| formula | symmetry | method | result |
|---|---|---|---|
| NiBe3 | P3m1, trigonal | r2SCAN meta-GGA | atomic volume 8.2 Å³ per atom |
| Nb4SiSb2 | I4/mcm, tetragonal | r2SCAN meta-GGA | mass density 7.95 g cm⁻³; formation energy with respect to competing phases -22 meV per atom; cohesive energy of the solid 5.60 eV per atom; density of states at the Fermi level 0.60 per eV per atom |